Simulation summary

## O vacancy with added NH near the interface of amorphous Al2O3 on bixbyite In2O3(001), at a depth of 0.1 Å in amorphous Al$_2$O$_3$ from interface 1
TASK results
remark: one site in one model; the same calculation in HSE06 missed its lab check
position of the +1/0 defect level above the bixbyite In$_2$O$_3$ valence band maximum: 0.40 eV